DFT results

IrPd3Al4 (P4/mmm) by r²SCAN -> real part ε1 of the complex permittivity for 633 nm light -5.7, imaginary permittivity ε″ at 633 nm 6.5
lead uranium hafnium oxide PbUHfO6 (P-31c) by r²SCAN -> E_f -3.0 eV per atom
calcium iron vanadium oxide Ca3Fe4V6O24 (P-1) by HSE -> theoretical band gap 3.8 eV
Y-Ni-Rh compound Y6NiRh (Pmc21) by r²SCAN -> Y 4d projected DOS at the Fermi level (states/eV per Y atom) 0.96, Ni 3d projected DOS at the Fermi level (states/eV per Ni atom) 0.31, Rh 4d projected DOS at the Fermi level (states/eV per Rh atom) 0.23
Fe-Ni-Rh compound FeNiRh2 (I-4m2) by r²SCAN -> E_f -0.1 eV per atom
InTi4SbN2 (P-6m2) by r²SCAN -> ε2^inter(0.5 eV) 51, ε2^inter(0.75 eV) 38, ε2^inter(1 eV) 38, ε2^inter(1.25 eV) 32, ε2^inter(1.5 eV) 25, ε2^inter(2 eV) 19
copper germanide Cu5Ge2 (Cmcm) by r²SCAN -> B0 127 GPa
Ca3(AsO4)2 (C2/m) by HSE -> theoretical band gap 5.5 eV